Computed values

monoclinic HfO2 (#14), V_O, charge -2, spin 1, on the O site with 4 Hf at a mean 2.20 Å, about C1 symmetry, nucleus: Hf with 6 O at 2.06 to 2.28 Å, 3.86 Å from the atom with the most spin | PBEsol on HSE06 geometries (remark: hardly checked against measurements for such a metal; the ground state is unsure; the orbital term is left out, and may be large; the isotropic part lacks core polarization) | isotropic component of the ¹⁷⁷Hf hyperfine tensor: 18.2 MHz | b(¹⁷⁷Hf) in A∥ = a + 2b: 2.21 MHz